DFT results

CsTlGeCl5Br [Imm2] | rev-vdW-DF2 | elastic Debye temperature 153.5 K
Ag2MgSnS3Se [Cm] | GGA-PBEsol | elastic Debye temperature 206.2 K
Al4NPAs2 [I-4] | GGA-PBEsol | elastic Debye temperature 481.6 K
zinc titanium nitride [I-42d] | GGA-PBEsol | elastic Debye temperature 501.4 K
TaRuCoMg [F-43m] | GGA-PBEsol | elastic Debye temperature 427.4 K
RhSc2AlS6 [R-3] | PET-OMat-S (machine-learned potential) | elastic Debye temperature 369.5 K
SrNiSi2 [R3m] | GGA-PBEsol | elastic Debye temperature 392.7 K
RuRh2Ag [P4/mmm] | GGA-PBEsol | elastic Debye temperature 428.9 K
K4SeSO6 [P3m1] | SevenNet-0 (machine-learned potential) | elastic Debye temperature 178.2 K
SrMgLaIn [P4mm] | GGA-PBEsol | elastic Debye temperature 192.6 K
Ca4PBiBrCl [P2/m] | SevenNet-0+D3(BJ) (machine-learned potential) | elastic Debye temperature 200.5 K
CaCd2ZnO4 [Imma] | GGA-PBEsol | elastic Debye temperature 304.1 K
Mg2GaPN4 [Pmn21] | GGA-PBEsol | elastic Debye temperature 688.7 K
TiIrRuSn [I-4m2] | GGA-PBEsol | elastic Debye temperature 376.7 K
magnesium boron nitride [P6_3/m] | GGA-PBEsol | elastic Debye temperature 850.9 K
Rb2CdGeSe4 [I-42m] | GGA-PBEsol | elastic Debye temperature 162.9 K
FeMo2Mn [F-43m] | GGA-PBEsol | elastic Debye temperature 466.1 K
HfPtAgCu [I-4m2] | GGA-PBEsol | elastic Debye temperature 249.0 K
Ca2LaNbO6 [R-3] | GGA-PBEsol | elastic Debye temperature 493.3 K
Ca2IrCuN2 [Pmmm] | GGA-PBEsol | elastic Debye temperature 395.0 K
RbLi2PBr6 [R-3] | optB88-vdW | elastic Debye temperature 174.1 K
W2SiGe3 [Amm2] | HSE | elastic Debye temperature 526.9 K
Ti2MoAl [P4/mmm] | r²SCAN | elastic Debye temperature 439.3 K
ZrRhSi [Pnma] | r²SCAN | elastic Debye temperature 484.0 K